Simulation summary

Calculations on the etch step (*O)SiF3 + SF4(g) → *OSF3 + SiF4(g) (SF4 breaking the last Si-O back bond; once the site has reacted with 1 HF) on low-quartz SiO2 (0001) surface covered with geminal silanols at 9.7 OH groups per nm² (cell area 1.44 nm²) with HSE06-D3(BJ)//r²SCAN+rVV10 yield a theoretical gap between the highest occupied and lowest unoccupied levels of the thin slab before reaction, including surface states of 7.45 eV, a highest occupied level of the slab relative to the vacuum level before reaction of -9.12 eV, a lowest unoccupied level of the slab relative to the vacuum level before reaction of -1.67 eV, a theoretical HOMO–LUMO gap of the thin slab after the step (including surface states, any gaseous product removed) of 6.20 eV, a highest occupied eigenvalue of the reacted slab, referenced to the vacuum level, with no gas-phase products present of -8.81 eV and an E_LUMO − E_vac of the slab (after the step, any gaseous product desorbed) of -2.62 eV. With HSE06-D3(BJ)//r²SCAN+rVV10, we obtain for the etch step *Ta + *OH + HI(g) → *Ta-I + H2O(g) (HI turning OH into H2O) on OH-terminated amorphous Ta2O5 (4.7 OH nm⁻²) (r(Ta–O) 1.86, 1.90, 1.93, 1.97, 2.16 and 2.17 Å in the initial state, 1.27 nm² cell) (remark: one patch of a glass that a learned potential made; the surface is metastable, as it has a lower form) a theoretical gap between the highest occupied and lowest unoccupied levels of the thin slab before reaction, including surface states of 4.80 eV, a highest occupied level of the slab relative to the vacuum level before reaction of -7.42 eV, a lowest unoccupied level of the slab relative to the vacuum level before reaction of -2.62 eV, a theoretical HOMO–LUMO gap of the thin slab after the step (including surface states, any gaseous product removed) of 3.92 eV, a highest occupied eigenvalue of the reacted slab, referenced to the vacuum level, with no gas-phase products present of -7.21 eV and an E_LUMO − E_vac of the slab (after the step, any gaseous product desorbed) of -3.29 eV. Calculations on the etch step HF(g) → F (on 1 Zr) + H (on 1 O) (HF splitting its H-F bond, starting over Zr and O) on hydroxylated monoclinic ZrO2(001) with 7.5 bridging OH per nm² (cell area 1.07 nm²) with HSE06-D3(BJ)//r²SCAN+rVV10 yield a theoretical gap between the highest occupied and lowest unoccupied levels of the thin slab before reaction, including surface states of 5.52 eV, a highest occupied level of the slab relative to the vacuum level before reaction of -7.86 eV, a lowest unoccupied level of the slab relative to the vacuum level before reaction of -2.35 eV and a theoretical thin-slab energy gap with the products still on the surface, taking surface states into account of 5.48 eV. Calculations on the etch step (*N)Si(OH)3 + H2O(g) + H2O(g) → *NH + H2O(g) + Si(OH)4(g) (H2O breaking the last Si-N back bond, with a second H2O as the proton's relay; once the site has reacted with 2 H2O) on a-Si3N4 surface model with 4.3 NH2 sites and 4.3 NH sites per nm² (at the silicon atom originally bound to oxygen at 1.62, 1.64 and 1.64 Å and to nitrogen at 1.75 Å, with the 1.75 Å bond being cleaved, 1.16 nm² slab model) with HSE06-D3(BJ)//r²SCAN+rVV10 (remark: one patch of a glass that a learned potential made; one site of one small amorphous model; the surface is metastable, as it has a lower form) yield a theoretical gap between the highest occupied and lowest unoccupied levels of the thin slab before reaction, including surface states of 4.82 eV, a highest occupied level of the slab relative to the vacuum level before reaction of -5.97 eV and a lowest unoccupied level of the slab relative to the vacuum level before reaction of -1.15 eV. Calculations on the etch step *Ga + *NH2 + HF(g) → *Ga-F + NH3(g) (HF turning NH2 into NH3; once the site has reacted with 1 HF) on GaN(10-10) passivated with a single NH2 on every outermost Ga and a single H on every outermost N (cell area 0.99 nm²) with r²SCAN+rVV10 (remark: the saddle covers only a later part of the step; the saddle may be that of another motion) yield a theoretical energy gap Eg of the thin slab with its surface states at the transition state of 2.45 eV. Calculations on the etch step *Al + *NH + HF(g) + HF(g) → *Al-F + *NH-H + HF(g) (HF splitting its H-F bond over Al and NH, with a second HF as the proton's relay) on AlN(10-10) passivated with a single OH on every outermost Al and a single H on every outermost N (cell area 0.93 nm²) with HSE06-D3(BJ)//r²SCAN+rVV10 (remark: other bonds change too; the saddle covers only a later part of the step; the surface is metastable, as it has a lower form) yield a theoretical energy gap Eg of the thin slab with its surface states at the transition state of 5.83 eV. Calculations on the reaction MgCp2 → Mg(C5H5)* + C5H5* (dissociative adsorption) on bare HfO2(-111) (monoclinic) (cell area 1.31 nm²) with r²SCAN+rVV10 yield a theoretical gap between the highest occupied and lowest unoccupied levels of the unreacted thin slab (surface states included) of 4.52 eV and a theoretical E_LUMO − E_HOMO of the thin slab with the products on the surface (surface states counted) of 3.19 eV. With HSE06-D3(BJ)//r²SCAN+rVV10, we obtain for the etch step (*Si)(*SiH)2Si• + CF3I(g) → (*Si)(*SiH)2SiI + CF3(g) (the dangling bond taking I from CF3I) on Si(110) with a monolayer of H (one on each outermost Si atom) (cell area 1.25 nm²) (remark: its k-points omit Γ, so the gap may be too wide) a theoretical gap between the highest occupied and lowest unoccupied levels of the thin slab before reaction, including surface states of 1.57 eV, a highest occupied level of the slab relative to the vacuum level before reaction of -5.28 eV, a lowest unoccupied level of the slab relative to the vacuum level before reaction of -3.71 eV, a theoretical HOMO–LUMO gap of the thin slab after the step (including surface states, any gaseous product removed) of 2.50 eV, a highest occupied eigenvalue of the reacted slab, referenced to the vacuum level, with no gas-phase products present of -5.71 eV and an E_LUMO − E_vac of the slab (after the step, any gaseous product desorbed) of -3.21 eV. With HSE06-D3(BJ)//r²SCAN+rVV10, we obtain for the etch step (*Ge)(*GeH)2Ge• + CCl4(g) → (*Ge)(*GeH)2GeCl + CCl3(g) (the dangling bond taking Cl from CCl4) on Ge(110), with one H on each top Ge atom (1.36 nm² cell) (remark: its k-points omit Γ, so the gap may be too wide) a theoretical gap between the highest occupied and lowest unoccupied levels of the thin slab before reaction, including surface states of 1.14 eV, a highest occupied level of the slab relative to the vacuum level before reaction of -5.04 eV, a lowest unoccupied level of the slab relative to the vacuum level before reaction of -3.90 eV, a theoretical energy gap Eg of the thin slab with its surface states at the transition state of 1.02 eV, a theoretical HOMO–LUMO gap of the thin slab after the step (including surface states, any gaseous product removed) of 2.47 eV and a highest occupied eigenvalue of the reacted slab, referenced to the vacuum level, with no gas-phase products present of -5.38 eV. Calculations on the etch step (*Ge)(*Si)(*SiF)GeF + F2(g) → (*Ge)(*Si)GeF2 + *SiF2 (F2 breaking the Ge-Si dimer bond) on fluorine-passivated Si0.5Ge0.5(100)-2×1 surface with a single F bonded to every dimer atom (bond cleavage at the Ge initially bound to F (1.75 Å), Si (2.40 Å), Si (2.47 Å) and Ge (2.44 Å), the broken bond being 2.47 Å long, 1.22 nm² cell) with HSE06-D3(BJ)//r²SCAN+rVV10 (remark: its k-points omit Γ, so the gap may be too wide; one random arrangement of the alloy) yield a theoretical gap between the highest occupied and lowest unoccupied levels of the thin slab before reaction, including surface states of 1.82 eV, a highest occupied level of the slab relative to the vacuum level before reaction of -7.38 eV, a lowest unoccupied level of the slab relative to the vacuum level before reaction of -5.55 eV, a theoretical HOMO–LUMO gap of the thin slab after the step (including surface states, any gaseous product removed) of 1.91 eV, a highest occupied eigenvalue of the reacted slab, referenced to the vacuum level, with no gas-phase products present of -7.36 eV and an E_LUMO − E_vac of the slab (after the step, any gaseous product desorbed) of -5.45 eV.